DFT results

bare Ru(0001), methoxo(methyl)bis(methylcyclopentadienyl)hafnium adsorbed on a full inhibitor layer of acetylacetone (enol) (bound by Hacac → C5H7O2* + ½ H2; 2.5 per nm²), 1.57 nm² cell, gas at 10 Pa by transition-state theory on r²SCAN+rVV10 (remark: not checked against measurements; with estimated vibrations) => log10 of the equilibrium fractional coverage by the intact molecule, ignoring reactions (250 °C) -6.1
clean (111) surface of copper, methoxo(methyl)bis(methylcyclopentadienyl)hafnium adsorbed on a full inhibitor layer of acetylacetone (enol) (bound by Hacac → C5H7O2* + ½ H2; 2.7 per nm²), 1.48 nm² supercell, gas pressure 10 Pa by transition-state theory on rev-vdW-DF2//r²SCAN+rVV10 (remark: not checked against measurements; the inhibitors move aside, over an unknown barrier; with estimated vibrations) => log10 of the equilibrium fractional coverage by the intact molecule, ignoring reactions (250 °C) -10.6
bare W(110), Mo(CO)6 adsorbed on a full inhibitor layer of benzotriazole (bound by benzotriazole → C6H5N3*; 2.0 per nm²), less one molecule per cell,, 1.48 nm² cell, gas at 10 Pa by transition-state theory on r²SCAN+rVV10 (remark: not checked against measurements; with estimated vibrations) => log10 of the equilibrium fractional coverage by the intact molecule, ignoring reactions (250 °C) -9.7
OH-terminated amorphous HfO2 (6.7 OH nm⁻²), (1,3-cyclohexadiene)(p-cymene)ruthenium adsorbed, 1.19 nm² supercell, gas pressure 10 Pa by transition-state theory on rev-vdW-DF2//r²SCAN+rVV10 (remark: not checked against measurements; one patch of a glass that a learned potential made) => log10 of the equilibrium fractional coverage by the intact molecule, ignoring reactions (250 °C) -4.3
amorphous Si3N4 with 4.3 NH2 and 4.3 NH per nm², MoOF4 adsorbed, 1.16 nm² cell, gas at 10 Pa by transition-state theory on optB88-vdW//r²SCAN+rVV10 (remark: not checked against measurements; an electron probably moves on adsorption; one patch of a glass that a learned potential made; the slab has a lower form) => log10 of the equilibrium fractional coverage by the intact molecule, ignoring reactions (250 °C) -0.1
amorphous Al2O3 with 7.2 OH per nm², tricarbonyl(cycloheptatriene)molybdenum adsorbed, 1.11 nm² cell, gas at 10 Pa by transition-state theory on ωB97M-V//r²SCAN+rVV10 (remark: not checked against measurements; one patch of a glass that a learned potential made; the slab has a lower form) => log10 of the equilibrium fractional coverage by the intact molecule, ignoring reactions (250 °C) -4.6
clean (110) surface of molybdenum, bis(ethylbenzene)molybdenum adsorbed on a full inhibitor layer of pyridine (bound by pyridine → C5H4N* + ½ H2; 4.6 per nm²), less one molecule per cell,, 1.54 nm² supercell, gas pressure 10 Pa by transition-state theory on optB88-vdW//r²SCAN+rVV10 (remark: not checked against measurements; a structure isn't fully relaxed; with estimated vibrations) => log10 of the equilibrium fractional coverage by the intact molecule, ignoring reactions (250 °C) -7.7
dimerized Ge(100)-(2×1) surface saturated with one H atom per dimer atom, methylsilane adsorbed, 1.28 nm² supercell, gas pressure 10 Pa by transition-state theory on HSE06-D3(BJ)//r²SCAN+rVV10 (remark: not checked against measurements) => log10 of the equilibrium fractional coverage by the intact molecule, ignoring reactions (250 °C) -7.9
amorphous SiO2 with 4.1 OH per nm², tricarbonyl(cycloheptatriene)molybdenum adsorbed on a full inhibitor layer of (dimethylamino)trimethylsilane (bound by SiMe3(NMe2) + H* → SiC3H9* + C2H7N; 2.8 per nm²), 1.45 nm² cell, gas at 10 Pa by transition-state theory on ωB97M-V//r²SCAN+rVV10 (remark: not checked against measurements; one patch of a glass that a learned potential made; the slab has a lower form; with estimated vibrations) => log10 of the equilibrium fractional coverage by the intact molecule, ignoring reactions (250 °C) -8.2
amorphous MoO3 with 4.1 OH per nm² (a model of molybdenum's native oxide), (ethylcyclopentadienyl)(pyrrolyl)ruthenium adsorbed, 1.46 nm² cell, gas at 10 Pa by transition-state theory on optB88-vdW//r²SCAN+rVV10 (remark: not checked against measurements; one patch of a glass that a learned potential made) => log10 of the equilibrium fractional coverage by the intact molecule, ignoring reactions (250 °C) -0.4
model native oxide of Cu: Cu2O(100), bridging OH coverage 5.6 per nm², tricarbonyl(trimethylenemethane)ruthenium adsorbed on a full inhibitor layer of aniline (bound by aniline + OH* → C6H6N* + H2O; 4.2 per nm²), 1.43 nm² supercell, gas pressure 10 Pa by transition-state theory on r²SCAN+rVV10 (remark: not checked against measurements; with estimated vibrations) => log10 of the equilibrium fractional coverage by the intact molecule, ignoring reactions (250 °C) -9.4
clean TiN(100) surface, bis(ethylcyclopentadienyl)ruthenium adsorbed on a full inhibitor layer of chlorotrimethylsilane (bound by SiMe3Cl → SiC3H9* + Cl*; 2.2 per nm²), 1.78 nm² supercell, gas pressure 10 Pa by transition-state theory on r²SCAN+rVV10 (remark: not checked against measurements; with estimated vibrations) => log10 of the equilibrium fractional coverage by the intact molecule, ignoring reactions (250 °C) -7.7
hydroxylated monoclinic ZrO2(-111) facet bearing 4.5 bridging OH groups per square nanometer, dimethylbis(methylcyclopentadienyl)hafnium adsorbed, 1.33 nm² supercell, gas pressure 10 Pa by transition-state theory on HSE06-D3(BJ)//r²SCAN+rVV10 (remark: not checked against measurements) => log10 of the equilibrium fractional coverage by the intact molecule, ignoring reactions (250 °C) -1.7
clean (0001) surface of cobalt, tetrakis(dimethylamido)hafnium adsorbed on a full inhibitor layer of bis(dimethylamino)dimethylsilane (bound by SiMe2(NMe2)2 → SiC6H17N2* + ½ H2; 0.7 per nm²), 1.47 nm² supercell, gas pressure 10 Pa by transition-state theory on r²SCAN+rVV10 (remark: not checked against measurements; the inhibitors move aside, over an unknown barrier; with estimated vibrations) => log10 of the equilibrium fractional coverage by the intact molecule, ignoring reactions (250 °C) -1.2